DFT results

Compound; Space group; Method; Remark; Energy per atom referenced to the Fd-3m structure [meV per atom]
MgAg2; Immm; r2SCAN; doubtful: it includes the strain energy of another functional's geometry; -96.37
2H-SnS2; P-3m1; LDA (VWN); doubtful: it includes the strain energy of another functional's geometry; -6.42
trigonal TiS2; P-3m1; LDA; doubtful: it includes the strain energy of another functional's geometry; -24.79